## LiNi₂Si in Fm3̄m, no. 225, on the lattice of LiCu2Si
WC results
DOS within ~0.2 eV of E_F: 0.647 states/eV per atom
mean Fermi velocity ⟨v_F⟩: 4.763 10⁵ m/s
largest atomic spin magnetic moment: 0.000 Bohr magnetons

## hcp magnesium
DFT-PBE results
DOS within ~0.2 eV of E_F: 0.432 states/eV per atom
direction-averaged Drude plasma frequency: 7.755 eV
intraband plasma frequency ω_p (E ∥ ab): 7.542 eV
Drude plasma energy ħω_p along the c axis: 8.164 eV
directionally averaged resistivity–mean free path product: 9.406 10⁻¹⁶ Ω m²
basal-plane resistivity scaling figure of merit (ρ_0λ): 9.864 10⁻¹⁶ Ω m²

## W₃Ni in Pm3̄m, no. 221
revPBE results
DOS within ~0.2 eV of E_F: 0.815 states/eV per atom
mean Fermi velocity ⟨v_F⟩: 5.070 10⁵ m/s

## CrPb₂ in P6₂22, no. 180
DFT (LDA) results
DOS within ~0.2 eV of E_F: 0.680 states/eV per atom
spin polarization near E_F: -6.82 %
largest atomic spin magnetic moment: 3.834 Bohr magnetons

## Ag in Fm-3m, -3% biaxial strain in the (001) plane
DFT-PBEsol results
DOS within ~0.2 eV of E_F: 0.260 states/eV per atom
mean Fermi velocity ⟨v_F⟩: 14.22 10⁵ m/s
direction-averaged Drude plasma frequency: 9.287 eV
intraband plasma frequency ω_p (E ∥ ab): 9.278 eV
Drude plasma energy ħω_p along the c axis: 9.307 eV
directionally averaged resistivity–mean free path product: 8.274 10⁻¹⁶ Ω m²
experiment: unstrained Ag (Fm-3m): plasma energy = 9.1 eV (Drude, interband term separate), plasma energy = 9.2 eV (optical constants), plasma energy = 9 eV

## NbVC₂ in P3m1, no. 156, on the lattice of NbSiC2
DFT-r2SCAN results
DOS within ~0.2 eV of E_F: 0.740 states/eV per atom
mean Fermi velocity ⟨v_F⟩: 3.609 10⁵ m/s
direction-averaged Drude plasma frequency: 5.040 eV
intraband plasma frequency ω_p (E ∥ ab): 4.003 eV
Drude plasma energy ħω_p along the c axis: 6.646 eV
directionally averaged resistivity–mean free path product: 8.218 10⁻¹⁶ Ω m²

## Ag₂InAu in P4/mmm, no. 123
PBE+SOC results
DOS within ~0.2 eV of E_F: 0.288 states/eV per atom
mean Fermi velocity ⟨v_F⟩: 11.66 10⁵ m/s

## hexagonal tantalum diboride
DFT-PBE results
DOS within ~0.2 eV of E_F: 0.354 states/eV per atom
mean Fermi velocity ⟨v_F⟩: 8.467 10⁵ m/s